Calculated properties

| crystal | symmetry | method | remark | net magnetic moment μ [Bohr magnetons per atom] |
|---|---|---|---|---|
| Y2PSe | I4_1/amd, No. 141 | DFT (r2SCAN) | - | 0.00 |
| LiBiS2 | I4_1/amd, No. 141 | r2SCAN+rVV10 | - | 0.00 |
| SrPt3ZnB | P6/mmm, No. 191 | DFT (r2SCAN) | - | 0.00 |
| ThAg2 | P6/mmm, No. 191 | r2SCAN+rVV10 | - | 0.00 |
| Zr2TaGe2 | P4/mbm, No. 127 | DFT (r2SCAN) | - | 0.00 |
| Ca2Co3O8 | C2/m | DFT (PBEsol) | the magnetic order is undecided | 0.00 |
| cassiterite (tin dioxide) | - | HSE06+D3 | - | 0.00 |
| beta-tetraphosphorus pentasulfide | - | r2SCAN+rVV10 | - | 0.00 |
| CuGeAsS | Pmn2_1, No. 31 | hybrid DFT (HSE06) | - | 0.00 |
| TiGe2O6 | P4_2/mnm, No. 136 | r2SCAN+rVV10 | - | 0.00 |
| BiCuW2O8 | C2/m, No. 12 | r2SCAN+rVV10 | - | 0.00 |
| NiAuSb4 | P2_1/c, No. 14 | DFT (r2SCAN) | - | 0.00 |
| KMgBO3 | P2_13, No. 198 | r2SCANh | - | 0.00 |
| Hf2Co3Ni4 | C2, No. 5 | DFT (r2SCAN) | - | 0.53 |
| BaCu9Ga4 | I4/mcm, No. 140 | DFT (r2SCAN) | - | 0.00 |
| CuAlSi2O6 | C2/c, No. 15 | DFT (r2SCAN) | - | 0.00 |
| Ba2GdTaO6 | I4/m | DFT (r2SCAN) | the magnetic order is undecided | 0.70 |
| Sr8Bi11SbO38 | P2, No. 3 | r2SCANh | - | 0.00 |
| Sr2Ca4N3Cl3 | P-3m1, No. 164 | DFT (r2SCAN) | - | 0.00 |
| Na2Sn2Se3 | P21/c | DFT (r2SCAN) | - | 0.00 |
| lead phosphate (Pb3(PO4)2) | C2/c, No. 15 | hybrid DFT (HSE06) | - | 0.00 |
| Na2Sn2Ge2O7 | P-3 | DFT (r2SCAN) | - | 0.00 |
| ErCu2ScTe4 | P3m1, No. 156 | r2SCAN+rVV10 | 4f moments left out | 0.00 |
| CdZr(AsO4)2 | C2/m, No. 12 | r2SCAN+rVV10 | - | 0.00 |
| TlRe3Se4Cl2 | P-1, No. 2 | r2SCAN+rVV10 | - | 0.00 |
| Mg2RhCu3 | R-3m, No. 166 | optB86b-vdW | - | 0.00 |
| dysprosium chromate (DyCrO4) | I4_1/amd, No. 141 | hybrid DFT (HSE06) | 4f moments left out | 0.17 |
| In2SiF6 | Fm-3m | PBE0 | - | 0.00 |
| Mn2Rh | I4/mmm, No. 139 | r2SCAN+rVV10 | - | 0.00 |
| Ba2AuBi | Fm-3m, No. 225 | DFT (r2SCAN) | - | 0.00 |
| strontium selenate (SrSeO4) | I4_1/a, No. 88 | DFT (r2SCAN) | - | 0.00 |
| Ti2V2C3 | R-3m, No. 166 | DFT (r2SCAN) | - | 0.00 |